formula; case; theory; remark; defect level (+2/+1) above EV of a-In2O3 [eV]
V_O+NH near the interface of amorphous HfO2 on amorphous In2O3; depth in a-HfO2 = 2.0 Å, relative to interface 1; r²SCAN; "one site in one model; one charge is only metastable; the passivant doesn't stay bonded at the defect; includes a wider rearrangement of the stack; the same calculation in HSE06 missed its lab check"; 1.50